DFT results

tin-doped SiGe (F-43m) with a dopant concentration of 3.7×10²⁰ atoms/cm³ (1.56% of the silicon replaced), atomically ordered alloy, neutral dopants on a regular lattice, r2SCAN cell of the dopant-free crystal, SOC off / r2SCAN (remark: not checked against measurements) / root-mean-square matrix element for electron scattering by dopants, multiplied by the cell volume, at wavevector transfer 0.57 Å⁻¹ and 0.04 eV from the band edge: 22 eV Å³
tin-doped R3m InGaZnO4 with a dopant concentration of 1.4×10²¹ cm⁻³ (11.1% of the indium sites), crystalline, Ga and Zn in distinct layers, ordered neutral dopants, lattice constants fixed at pristine r2SCAN values, SOC neglected / r2SCAN (remark: not checked against measurements) / root-mean-square matrix element for electron scattering by dopants, multiplied by the cell volume, at wavevector transfer 0.73 Å⁻¹ and 1.51 eV from the band edge: 28 eV Å³
Pb-doped Si (Fd-3m, 7.7×10²⁰ cm⁻³, 1.56 at.% substitutional Pb), non-SOC calculation, ordered array of neutral impurities, host at its undoped r2SCAN lattice constants / HSE06 on r²SCAN geometries (remark: not checked against measurements) / root-mean-square matrix element for electron scattering by dopants, multiplied by the cell volume, at wavevector transfer 0.58 Å⁻¹ and 0.04 eV from the band edge: 25 eV Å³
monoclinic β-Ga2O3 (C2/m) with 2.78% of the O atoms replaced by H (1.6×10²¹ cm⁻³), uncharged dopants in a regular array, each next to 3 gallium atoms (1 in tetrahedral positions), r2SCAN lattice as before doping, mirror-only site symmetry, SOC ignored / HSE06 on r²SCAN geometries (remark: not checked against measurements; another form is close in energy, and other methods may prefer it) / root-mean-square matrix element for electron scattering by dopants, multiplied by the cell volume, at wavevector transfer 0.67 Å⁻¹ and 1.21 eV from the band edge: 180 eV Å³